With r²SCAN+rVV10, we obtain for OsSbSe (P2<sub>1</sub>/c) a G-modulus of 100 GPa and a Young's modulus of elasticity of 246 GPa.
Calculations on TiNi<sub>5</sub>Te<sub>2</sub> (I4/mmm) with r²SCAN yield a ρ of 7.45 g/cm³, a decomposition energy ΔE<sub>d</sub> (compound minus competing phases) of -6 meV per atom, an atomisation energy per atom of 4.39 eV per atom and an electronic DOS g(E<sub>F</sub>) of 0.37 per eV per atom.